We ran HSE06+BSE on AgAlSe2O8 (space group C2/m, #12) (P = 6 GPa) and found that its lowest direct exciton binding energy is 0.748 eV and its refractive index at λ = 589 nm from the Bethe–Salpeter equation is 1.855.
We ran HSE06 on Zr2N2Te (space group Immm) (remark: doubtful: it includes the strain energy of another functional's geometry) and found that its total-energy difference E − E_P63/mmc is 22.89 meV atom⁻¹.
When Mg2Y2Rh4SnSi3 (space group C2/m) is calculated with vdW-DF2 (remark: doubtful: it includes the strain energy of another functional's geometry), the total-energy difference E − E(ordered Cm) is 10.20 meV atom⁻¹.
When PbGe3SSe3 (space group Cm, #8) (under uniaxial strain of -0.75% in the [010] direction) is calculated with PBEsol, the V/N is 23 A^3/atom.
When VZrPt2S8 (space group P3m1, #156) is calculated with SCAN, the net spin moment is 0.1 μ_B/atom.
We ran r2SCAN on BeHg3S4 (space group P-43m, #215) (biaxial ε∥ = +2.4%, (001) plane) and found that its mh* (harmonic average over directions) is 0.890 m_0, its E_strain is 4.944 meV atom⁻¹ and its mean in-plane normal stress in the tension-positive convention is 1.460 GPa.
When Hf2TiCrN4 (space group Imma, #74) is calculated with PBEsol, the theoretical energy band gap is 0.0 eV.
When C2H6Br2SSe (space group P21/c, #14) is calculated with r2SCAN+D3(BJ) (remark: without LO-TO splitting), the highest-frequency Γ mode without LO–TO splitting is 3177 1/cm.
When In5AgSeS7 (space group R3m, #160) is calculated with PBEsol, the density of states N(E) averaged over approximately EF ± 0.4 eV is 0.230 states/eV per atom.
When Ag3TlGa2Te6 (space group I-4, #82) is calculated with PBEsol, the compression modulus is 46 GPa.
We ran PET-OMat-S (machine-learned potential) on NiZnSi6N6 (space group Fm-3m, #225) (remark: without LO-TO splitting) and found that its highest-frequency Γ mode without LO–TO splitting is 1239 1/cm.
When Fe3InSn2 (space group P6/mmm, #191) is calculated with r2SCAN, the net spin moment is 0.0 μ_B/atom.